Q: What does PBEsol on HSE06 geometries give for a complex of barium replacing hafnium and tantalum replacing hafnium (Ba_Hf–Ta_Hf) in monoclinic hafnia (P2₁/c) (charge 0, spin 1/2, about C1 symmetry, nucleus: O with 1 O at 2.04 Å and 4 Hf at 2.13 to 2.77 Å, with the most spin) (remark: this charge is never the stable one)?
A: The isotropic ¹⁷O hyperfine constant A_iso is -61.3 MHz, the axial component of the ¹⁷O hyperfine tensor, (A∥ − A_iso)/2 is -75.8 MHz, the ¹⁷O quadrupole coupling constant is -6.14 MHz and the spin density integrated over the atom's Voronoi cell is 0.473 electrons.